MgIrPtB [Amm2] / r2SCAN / energy of formation: -0.54 eV per atom
V2Te3 [P-1] / r2SCAN / energy of formation: -0.57 eV per atom
Sc₂OsTl [P4/mmm] / r2SCAN / energy of formation: -0.49 eV per atom
CsK₃Sb₂O₅ [Cm] / r2SCAN / energy of formation: -1.65 eV per atom